amorphous Al2O3 with 7.2 OH per nm², reaction O-H* + Ru(EtCp)(dmpd) → O-Ru(EtCp)* + Hdmpd (Ru(EtCp)(dmpd) = (2,4-dimethylpentadienyl)(ethylcyclopentadienyl)ruthenium), 1.11 nm² cell, gas at 10 Pa | transition-state theory on HSE06-D3(BJ)//r²SCAN+rVV10 (remark: r2SCAN+rVV10 missed its lab check on sticking probabilities; crowded by its periodic images; one patch of a glass that a learned potential made; the slab has a lower form) | log10(net TOF / s⁻¹) at 150 °C, without competing reactions: -5.4 | log10(net TOF / s⁻¹) at 250 °C, without competing reactions: -4.2 | log10(net TOF / s⁻¹) at 350 °C, without competing reactions: -3.9 | log10(net TOF / s⁻¹) at 450 °C, without competing reactions: -3.7
amorphous HfO2 with 6.7 OH per nm², reaction O-H* + Hf(MeCp)2Me(OMe) → O-Hf(MeCp)2Me* + MeOH (Hf(MeCp)2Me(OMe) = methoxo(methyl)bis(methylcyclopentadienyl)hafnium) at a full inhibitor layer of aniline (bound by aniline + OH* → C6H6N* + H2O; 4.2 per nm²), less one molecule per cell,, 1.19 nm² cell, gas at 10 Pa | transition-state theory on rev-vdW-DF2//r²SCAN+rVV10 (remark: not checked against measurements; a surface atom is drawn up, over an unknown barrier; an unconfirmed saddle; one patch of a glass that a learned potential made; with estimated vibrations) | log10(net TOF / s⁻¹) at 150 °C, without competing reactions: -21.2 | log10(net TOF / s⁻¹) at 250 °C, without competing reactions: -17.9 | log10(net TOF / s⁻¹) at 350 °C, without competing reactions: -15.7
amorphous SiO2 with 4.1 OH/nm², reaction RuCpEt(CO)2 → Ru(C5H5)Et(CO)* + CO (RuCpEt(CO)2 = dicarbonyl(cyclopentadienyl)(ethyl)ruthenium) at a full inhibitor layer of (dimethylamino)trimethylsilane (bound by SiMe3(NMe2) + H* → SiC3H9* + C2H7N; 2.8 per nm²), less one molecule per cell,, lateral cell area 1.45 nm², under 10 Pa of gas | transition-state theory on rev-vdW-DF2//r²SCAN+rVV10 (remark: not checked against measurements; one patch of a glass that a learned potential made; the slab has a lower form; with estimated vibrations) | log10(net TOF / s⁻¹) at 150 °C, without competing reactions: -22.4 | log10(net TOF / s⁻¹) at 250 °C, without competing reactions: -18.3 | log10(net TOF / s⁻¹) at 350 °C, without competing reactions: -15.5
amorphous WO3 with 4.1 OH per nm² (a model of tungsten's native oxide), reaction MoCl5 → MoCl4* + Cl* at a full inhibitor layer of butanethiol (bound by BuSH + OH* → C4H9S* + H2O; 4.1 per nm²), 1.46 nm² cell, gas at 10 Pa | transition-state theory on rev-vdW-DF2//r²SCAN+rVV10 (remark: not checked against measurements; from a constrained structure, not a true saddle; one patch of a glass that a learned potential made; the product can fall back, so it assumes a further step that takes 1 s; with estimated vibrations) | log10(net TOF / s⁻¹) at 250 °C, without competing reactions: -7.2 | log10(net TOF / s⁻¹) at 400 °C, without competing reactions: -8.6 | log10(net TOF / s⁻¹) at 550 °C, without competing reactions: -9.4
clean Mo(110), reaction CF3COOH → C2OF3* + O* + H* (in which further bonds part too), lateral cell area 1.12 nm², under 10 Pa of gas | transition-state theory on optB88-vdW//r²SCAN+rVV10 (remark: r2SCAN+rVV10 missed its lab check on sticking probabilities; other bonds change too) | log10(net TOF / s⁻¹) at 150 °C, without competing reactions: 4.4 | log10(net TOF / s⁻¹) at 250 °C, without competing reactions: 4.3 | log10(net TOF / s⁻¹) at 350 °C, without competing reactions: 4.3 | log10(net TOF / s⁻¹) at 450 °C, without competing reactions: 4.3
clean (100)-oriented TiN surface, reaction SiMe3(OMe) → C4H11OSi* + H* (by C-H scission, with the H going to the surface's N; SiMe3(OMe) = methoxytrimethylsilane), lateral cell area 1.16 nm², under 10 Pa of gas | transition-state theory on optB88-vdW//r²SCAN+rVV10 (remark: r2SCAN+rVV10 missed its lab check on sticking probabilities; the product can fall back, so it assumes a further step that takes 1 s; with estimated vibrations) | log10(net TOF / s⁻¹) at 150 °C, without competing reactions: -13.4 | log10(net TOF / s⁻¹) at 250 °C, without competing reactions: -13.6 | log10(net TOF / s⁻¹) at 350 °C, without competing reactions: -13.8 | log10(net TOF / s⁻¹) at 450 °C, without competing reactions: -13.9
a-Si3N4 slab terminated by NH2 (4.3 nm⁻²) and NH (4.3 nm⁻²), reaction N-H* + BuCHCH2 → N-(BuCHCH2·H)* (BuCHCH2 = 1-hexene), lateral cell area 1.16 nm², under 10 Pa of gas | transition-state theory on HSE06-D3(BJ)//r²SCAN+rVV10 (remark: r2SCAN+rVV10 missed its lab check on sticking probabilities; its edge-sharing tetrahedra may be unusually reactive; one patch of a glass that a learned potential made; the slab has a lower form) | log10(net TOF / s⁻¹) at 150 °C, without competing reactions: -19.7 | log10(net TOF / s⁻¹) at 250 °C, without competing reactions: -16.3 | log10(net TOF / s⁻¹) at 350 °C, without competing reactions: -14.0 | log10(net TOF / s⁻¹) at 450 °C, without competing reactions: -12.4
clean Cu(111), reaction RuO4 → RuO3* + O* at a full inhibitor layer of (dimethylamino)dimethyl(octyl)silane (bound by SiMe2(nOct)(NMe2) → SiC12H28N* + ½ H2; 1.3 per nm²), lateral cell area 1.48 nm², under 10 Pa of gas | transition-state theory on optB88-vdW//r²SCAN+rVV10 (remark: not checked against measurements; the product can fall back, so it assumes a further step that takes 1 s; with estimated vibrations) | log10(net TOF / s⁻¹) at 150 °C, without competing reactions: -9.6 | log10(net TOF / s⁻¹) at 250 °C, without competing reactions: -7.7 | log10(net TOF / s⁻¹) at 350 °C, without competing reactions: -6.3
clean Ru(0001), reaction tBuCOOH → O2CtBu* + H* (by O-H scission; tBuCOOH = pivalic acid), lateral cell area 1.01 nm², under 10 Pa of gas | transition-state theory on r²SCAN+rVV10 (remark: this method missed its lab check on sticking probabilities; assumes that the H is carried off) | log10(net TOF / s⁻¹) at 150 °C, without competing reactions: 4.4 | log10(net TOF / s⁻¹) at 250 °C, without competing reactions: 4.4 | log10(net TOF / s⁻¹) at 350 °C, without competing reactions: 4.3 | log10(net TOF / s⁻¹) at 450 °C, without competing reactions: 4.3
clean W(110), reaction [C2H5S]* + Mo(CO)6 → [C2H5S]Mo(CO)5* + CO at a full inhibitor layer of ethanethiol (bound by EtSH → C2H5S* + ½ H2; 6.1 per nm²), lateral cell area 1.48 nm², under 10 Pa of gas | transition-state theory on optB88-vdW//r²SCAN+rVV10 (remark: not checked against measurements; from a constrained structure, not a true saddle; the final products' energy is unknown; with estimated vibrations) | log10(net TOF / s⁻¹) at 150 °C, without competing reactions: -52.2 | log10(net TOF / s⁻¹) at 250 °C, without competing reactions: -42.8 | log10(net TOF / s⁻¹) at 350 °C, without competing reactions: -36.3
amorphous TiO2 with 4.1 OH/nm², reaction O-H* + MoO2(acac)2 → O-MoO(OH)(acac)2* (MoO2(acac)2 = bis(acetylacetonato)dioxomolybdenum), lateral cell area 1.46 nm², under 10 Pa of gas | transition-state theory on HSE06-D3(BJ)//r²SCAN+rVV10 (remark: r2SCAN+rVV10 missed its lab check on sticking probabilities; a higher saddle may lie on the way; a lower path may exist; a lower, reacted state exists; one patch of a glass that a learned potential made; the product can fall back, so it assumes a further step that takes 1 s; with estimated vibrations) | log10(net TOF / s⁻¹) at 150 °C, without competing reactions: -9.5 | log10(net TOF / s⁻¹) at 250 °C, without competing reactions: -7.9 | log10(net TOF / s⁻¹) at 350 °C, without competing reactions: -8.5 | log10(net TOF / s⁻¹) at 450 °C, without competing reactions: -9.7
wz-CoO(0001) with 5.7 bridging OH nm⁻², as a model of the native oxide on cobalt, reaction RuCp2 → Ru(C5H5)* + C5H5* (RuCp2 = bis(cyclopentadienyl)ruthenium), lateral cell area 1.40 nm², under 10 Pa of gas | transition-state theory on rev-vdW-DF2//r²SCAN+rVV10 (remark: this method missed its lab check on sticking probabilities; a lower path may exist; the product can fall back, so it assumes a further step that takes 1 s; the saddle covers only part of the step; this method nearly closes the oxide's gap; with estimated vibrations) | log10(net TOF / s⁻¹) at 150 °C, without competing reactions: -21.7 | log10(net TOF / s⁻¹) at 250 °C, without competing reactions: -20.1 | log10(net TOF / s⁻¹) at 350 °C, without competing reactions: -19.0 | log10(net TOF / s⁻¹) at 450 °C, without competing reactions: -18.1